DFT results

Hf2Ni4ZnIn(10-10) slab in P-3m1, 7.2 Å film | DFT-r2SCAN | E_surf 2.29 J/m²
V3MnGa2C2 in P3m1 | DFT (LDA) | electronic density of states near the Fermi level (within about 0.4 eV) 0.692 states/eV per atom | spin polarization ratio near the Fermi energy 11.03 % | largest local spin magnetic moment μ_spin 1.248 μB